DFT results

S-vacancy defect in a free-standing WS2 monolayer (2H, tensile strain εxx = εyy = 4%) by HSE06 → favoured charge state q for EF in the middle of the gap 0.00 e, only stable charge state q 0.00 e
Mn on Se's site in free-standing monolayer 2H-WSe2 by rev-vdW-DF2 → favoured charge state q for EF in the middle of the gap 0.00 e
substitutional defect As_Se in an unsupported 2H-MoSe2 sheet one monolayer thick by rev-vdW-DF2 → favoured charge state q for EF in the middle of the gap -1 e
free-standing hexagonal BN monolayer with one N atom replaced by F by rev-vdW-DF2 → favoured charge state q for EF in the middle of the gap 0.00 e
free-standing 2H-MoTe2 monolayer with an adsorbed Sb atom by r2SCAN+rVV10 → favoured charge state q for EF in the middle of the gap 0.00 e
O_S–V_S complex with both defects in the same S plane of free-standing monolayer 2H-MoS2 by r2SCAN+rVV10 → favoured charge state q for EF in the middle of the gap 0.00 e